DFT results

Task: estimate the PBE0-D3(BJ)//ωB97X-D3(BJ) result for the gas-phase dissociation AlH2(OtBu) → AlH(OtBu) + H (remark: not checked against measurements).
Answer: bond dissociation energy at 0 K 3.35 eV

Q: What does harmonic transition-state theory on RPBE//rev-vdW-DF2 give for the reaction W(CH3)* → W* + CH3* on W(110)?
A: The log10 of the forward rate constant in s⁻¹ at 200 °C is 4.7, the log10 of the forward rate constant in s⁻¹ at 300 °C is 5.8, the log10 of the forward rate constant in s⁻¹ at 400 °C is 6.6 and the log10 of the reverse rate constant in s⁻¹ at 300 °C, per site at unit coverages is 7.3.

Task: estimate the transition-state theory on rev-vdW-DF2//r²SCAN+rVV10 result for the reaction Ge2H6(g) → GeH3* + GeH3* (dissociative adsorption; GeH3 goes to the Si rest atom and GeH3 to the Si adatom) at an adatom and the nearest rest atom (bare Si and bare Si) on clean Si(111) 2×2 surface with Si adatoms (1.54 nm² simulation cell) (remark: r2SCAN+rVV10 missed its lab check on barriers).
Answer: log10(k/s⁻¹) from the adsorbed state at 800 °C 9.5 and log10(k/s⁻¹) from the adsorbed state at 1000 °C 9.9

Task: estimate the DD-r²SCAN result for Pt_Ga in GaAs (net spin moment: 0 μB for charge -1, 1 μB for charge -2) (remark: the spin is unsure; a lower electronic state was found; such values missed their lab check).
Answer: vertical photoionization energy for electron emission from charge state -2 0.43 eV, vertical luminescence energy for valence-band hole capture, initial defect charge -2 0.91 eV and vertical photoionisation energy for hole release from charge state -1 1.31 eV

Task: estimate the HSE06 on r²SCAN geometries result for an O atom (bonded to 2 In and 1 Ga; 3.97 Å from the defect) at interstitial H (charge -1; as H on metal; nearest metals Zn at 1.7 Å, In at 1.9 Å, Zn at 2.7 Å, In at 2.9 Å and Ga at 3.3 Å) in amorphous InGaZnO4 (remark: such values missed their lab check; a learned potential made the glass; usually not the lowest form at this charge; includes a lasting rearrangement of the glass).
Answer: nuclear quadrupole coupling constant C_Q of ¹⁷O 5.47 MHz

Task: estimate the r²SCAN+rVV10 on rescaled rev-vdW-DF2 geometries result for Cu in place of one Si atom in the top plane of the Si-terminated NbSi2(10-12) surface (remark: the same calculation in rev-vdW-DF2 missed its lab check on pure metals; metastable, as the impurity lies lower away from the site).
Answer: Cu_Si defect formation energy with chemical potentials from solid Cu and solid Si 1.90 eV and ΔE_seg (this site minus the equivalent site at 4.1 Å depth) 0.30 eV

Q: What does ωB97M-V//ωB97X-D3(BJ) give for the gas-phase dissociative ionization e⁻ + Hf(MeCp)2Me(OMe) → Hf(MeCp)2Me⁺ + OCH3 + 2 e⁻ (remark: not checked against measurements)?
A: The 0 K thermochemical limit for the reaction is 10.03 eV.

Task: estimate the transition-state theory with Eckart tunneling on PW6B95-D3(BJ)//ωB97X-D3(BJ) result for HfCl4 + Si2H6 → Hf(SiH3)Cl3 + SiH3Cl (silylation, gas phase) (remark: not checked against measurements).
Answer: log₁₀[k_∞(100 °C)/(cm³ molec⁻¹ s⁻¹)] -33.8, log₁₀[k_∞(200 °C)/(cm³ molec⁻¹ s⁻¹)] -29.7, log₁₀[k_∞(300 °C)/(cm³ molec⁻¹ s⁻¹)] -27.0 and log₁₀[k_∞(400 °C)/(cm³ molec⁻¹ s⁻¹)] -25.0

Q: What does PBEsol give for wurtzite AlN alloyed with Sc at 33.3% of the cation sites (uniform switching path through layered-hexagonal, (0001) film, ε_biax = 0%, one quasirandom Al32Sc16N48 cell) (remark: not checked against measurements)?
A: The ferroelectric switching barrier is 185.4 meV per formula unit and the ΔE(reversed − initial), same dopant site occupancy is 1.3 meV per formula unit.

Q: What does HSE06 ΔSCF on r²SCAN geometries give for C_Al in sapphire (Al2O3) (charge +1, atom: O with 1 C at 1.30 Å and 1 Al at 2.01 Å, 1.3 Å from the defect) (remark: such values missed their lab check)?
A: The O 1s core-electron binding energy shift (ΔCEBE) relative to the pristine lattice is 2.85 eV.

Task: estimate the LDA on PBEsol geometries result for randomly distributed substitutional H on N sites in TaN (P-6m2) (concentration 6% on the nitrogen sublattice, 2.9 per 100 sites overall).
Answer: DOS at E_F 0.24 states/(eV atom)

Task: estimate the PBEsol result for Al self-diffusion along the Σ19 (331)[1-10] symmetric tilt grain boundary in fcc Al (remark: the same calculation in r2SCAN missed its lab check; may depend on the cell's width).
Answer: Arrhenius activation energy for diffusion along [11-6], including any point-defect formation term 0.93 eV and change in diffusion activation energy from bulk to boundary (direction of lowest activation energy) -0.73 eV

Q: What does r²SCAN-D4//ωB97X-D3(BJ) give for the C2H⁺ + C2H + 2e⁻ channel in electron ionization of gaseous C4H2 (parent molecule: butadiyne)?
A: The 0 K thermochemical limit for the reaction is 18.32 eV.

Q: What does LAK on r²SCAN geometries give for an O atom (neighbours Ga at 1.88 Å (which has 4 O), In at 2.19 Å (6 O), In at 2.21 Å (5 O), In at 2.43 Å (5 O); 3.59 Å from the defect) at interstitial H (charge -1; as H on metal; nearest metals In at 1.9 Å, In at 2.2 Å, In at 2.5 Å, In at 3.4 Å and In at 3.6 Å) in non-crystalline In–Ga–Zn oxide with [In]:[Ga]:[Zn] = 10:1:1 (remark: such values missed their lab check; a learned potential made the glass; usually not the lowest form at this charge; includes a lasting rearrangement of the glass)?
A: The nuclear quadrupole coupling constant C_Q of ¹⁷O is -3.24 MHz and the η_Q is 0.59.

Task: estimate the PBEsol result for Mg/La co-doped SrTiO3 perovskite (1 Mg replacing Ti and 2 La replacing Sr per 8 f.u.) (lowest-energy config. found, stress = 0, SG P1, pseudocubic a ≤ b ≤ c, single domain, 0 K, const. strain) (remark: the same calculation in r2SCAN+rVV10 missed its lab check; functionals disagree on how polar it is; the cell is polar, so this may be a frozen ferroelectric's response; omits the quantum motion that keeps real SrTiO3 non-polar).
Answer: lowest principal value of the static dielectric constant κ 97.3, intermediate principal value of the static permittivity tensor 132 and highest principal value of the static permittivity tensor 177

Task: estimate the PBE0-D3(BJ)//ωB97X-D3(BJ) result for Cl⁺ fragment ion production via e⁻ + ZnCl(O2CH) → Zn(O2CH) + Cl⁺ + 2e⁻ in the gas phase (remark: not checked against measurements).
Answer: 0 K thermochemical limit for the reaction 17.30 eV

Q: What does transition-state theory on optB88-vdW//r²SCAN+rVV10 give for the reaction RuO4 → RuO3* + O* at a full inhibitor layer of N,N-dimethylaniline (bound by PhNMe2 → C8H10N* + ½ H2; 2.2 per nm²), less one molecule per cell, on clean (100)-oriented TiN surface (cell footprint 1.78 nm², gas pressure set to 10 Pa) (remark: not checked against measurements; from a constrained structure, not a true saddle; its electronic state is in doubt; other bonds change too; with estimated vibrations)?
A: The log10(k_−1/s⁻¹) for the reverse step at 250 °C is 7.2.

Q: What does HSE06 give for wurtzite AlN with Li on 2.08% of the cation sites and Ti on 4.17% of the cation sites (stress-free, one quasi-random Al45Ti2LiN48 cell)?
A: The longitudinal sound velocity v_33^D is 10.68 km/s.

Task: estimate the B2GP-PLYP-D3(BJ)//ωB97X-D3(BJ) result for the gas-phase dissociative electron attachment e⁻ + InCl2(OEt) → InCl(OEt) + Cl⁻ (remark: not checked against measurements).
Answer: 0 K thermochemical limit for the reaction 0.14 eV

Q: What does r²SCAN-D4/SMD//B3LYP-D4 give for the aqueous cleavage of the Si-Si bond of SiH(OH)-SiH2 in the ring SiH(OH)(SiH2)3 (a cluster model of amorphous silicon) by HF (3 additional explicit water molecules, 1 M etchant, associative mechanism) (remark: this method missed its lab check)?
A: The G(reactant complex) − G(separated reactants) at 25 °C is 17.2 kJ mol⁻¹, the G(TS1) − G(separated reactants) for Si–F bond formation with H transfer at 25 °C is 50.6 kJ mol⁻¹, the free energy of intermediate 1 (adduct) at 25 °C with respect to the separated reactants is 33.4 kJ mol⁻¹, the relative Gibbs energy of TS2 (Si-Si cleavage, 25 °C, separated reactants = 0) is 48.7 kJ mol⁻¹, the Gibbs free energy change at 25 °C from the separated reactants to the second intermediate, with the bond broken and a new group bonded to the central atom is 9.7 kJ mol⁻¹ and the ΔG_PC relative to isolated reactants (T = 25 °C) is -128.5 kJ mol⁻¹.

Q: What does scalar-relativistic Hartree-Fock give for a free pair of neutral tungsten and osmium atoms (pair energy minus the sum of the isolated-atom energies, lowest state found) (remark: not checked against measurements)?
A: The V(r = 0.45 Å) is 7422.6 eV, the V(r = 0.5 Å) is 5217.6 eV, the V(r = 0.6 Å) is 2629.4 eV, the V(r = 0.7 Å) is 1424.8 eV, the V(r = 0.8 Å) is 807.9 eV and the V(r = 0.9 Å) is 470.6 eV.

Task: estimate the r2SCAN result for an In atom (with a share of the trapped electrons; neighbours O at 2.17, 2.20, 2.34 and 2.45 Å; nearest metal Zn at 2.68 Å; 2.53 Å from the defect) at interstitial H (charge -1; as a hydroxyl; nearest metals Zn at 2.5 Å, Zn at 2.5 Å, In at 2.5 Å, Zn at 2.6 Å and Zn at 2.8 Å) in amorphous In-Zn oxide (In:Zn = 1:2) (remark: not checked against measurements; a learned potential made the glass; metals trap two of the electrons, and in HSE06 such forms are almost never as stable as charge +1; without the cell's charged background, about 0.2 eV higher per unit of positive charge; with the core hole its sign may differ).
Answer: initial-state In 1s core-level binding energy shift relative to the In average in the defect-free film 0.48 eV and In 1s binding energy shift without final-state effects, relative to the same atom in the absence of the defect 0.29 eV

Q: What does LDA on r²SCAN geometries give for the coherent twin boundary on (111) in InAs (F-43m) (a rotation twin, under 2% compressive biaxial strain in the plane) (remark: not checked against measurements)?
A: The planar fault energy is 13.0 mJ/m².

Q: What does rev-vdW-DF2 give for atomic Ru adsorbed on Ru(0001) precovered with 7.9 SiF per nm² (1.02 nm² cell) (remark: this method missed its lab check on clean surfaces; the layer has a lower arrangement that the search missed; the search may have missed a lower arrangement of the layer)?
A: The formation energy relative to Ru(s) is 0.83 eV and the weakening of adsorption relative to the clean surface (positive if weaker) is -0.51 eV.

Task: estimate the HSE06 on r²SCAN geometries result for a Ga atom (bonded to 4 O at 1.85 to 2.00 Å) in non-crystalline In–Ga–Zn oxide with [In]:[Ga]:[Zn] = 2:1:1 (defect-free, melt-quenched sample 6) (remark: such values missed their lab check; a learned potential made the glass).
Answer: gallium-71 quadrupolar coupling C_Q 22.3 MHz

Task: estimate the PBEsol result for monoclinic (P21/c) ZrO2 with Co on 9.38% of the cation sites and compensating vacancies on 4.69% of the O sites (stress-free, one quasi-random Zr29Co3O61 cell).
Answer: mean static dielectric constant at fixed strain 19.7, smallest eigenvalue of the static ε_r tensor at zero strain change 17.3, intermediate principal component of the static permittivity tensor (clamped) 20.6 and greatest principal value of the static relative permittivity tensor at zero strain change 21.3

Task: estimate the r²SCAN+rVV10 result for a free-standing (-111) film of 5 cation layers cut from monoclinic (P21/c) HfO2 (with 2 × (O replaced by NH) on each face per 44 Å² cell) (remark: not checked against measurements; sensitive to the arrangement of H).
Answer: unsigned vacuum potential jump ΔV_vac between opposite faces 0.00 eV and ionization potential change ΔI compared with the bare slab (bulk valence band top to vacuum level, both faces averaged) -1.19 eV

Task: estimate the r²SCAN+rVV10//rev-vdW-DF2 result for the fragmentation of surface-bound Al(CH3CH(CH2)CH3)(Cp) into the adsorbates Al(Cp) and CH3CH(CH2)CH3 on NiAl(110) terminated by aluminum and nickel (remark: the same calculation in rev-vdW-DF2 missed its lab check).
Answer: barrier height from the adsorbed reactant to the transition state 0.31 eV

Task: estimate the PBEsol (partly with r²SCAN force constants) + T-matrix and Boltzmann transport result for Ta_C in 4H-SiC (P63mc) (4H, C(k) site, q = +1, off-center Ta, no phonon-carrier scattering, n_def = 1×10²⁰ cm⁻³, orientational average) (remark: the same calculation in r2SCAN missed its lab check on dopants that give free carriers; the defect's scattering is probably a little low; from a small supercell, whose images affect the defect strongly).
Answer: 300 K lattice thermal conductivity with phonon MFPs boundary-limited to 20 nm 20.3 W/(m·K), 300 K lattice thermal conductivity with phonon MFPs boundary-limited to 100 nm 35.9 W/(m·K) and 300 K lattice thermal conductivity with phonon MFPs boundary-limited to 1000 nm 50.6 W/(m·K)

Task: estimate the scalar-relativistic CCSD(T) result for a free pair of neutral zirconium and cadmium atoms (pair energy minus the sum of the isolated-atom energies, lowest state found) (remark: not checked against measurements).
Answer: V(r = 2.8 Å) 0.057 eV

Task: estimate the ωB97M-V//ωB97X-D3(BJ) result for the gas-phase dissociative ionization e⁻ + 1-C6H12 → CH2CHCH2CH2CH2 + CH3⁺ + 2 e⁻ (parent molecule: 1-hexene).
Answer: 0 K thermochemical limit for the reaction 13.52 eV

Q: What does optB88-vdW//rev-vdW-DF2 give for the reaction Ni(iPr-dad)* → Ni(CH3CH(CH3)NCHCHNC(CH3)CH3)* + H* on Ni/Si-terminated NiSi(111) (iPr-dad: 1,4-diisopropyl-1,4-diazabutadiene) (remark: the same calculation in rev-vdW-DF2 missed its lab check; the barrier may be far too high, as the path may not begin at the reactant's lowest pose)?
A: The barrier height from the adsorbed reactant to the transition state is 0.96 eV.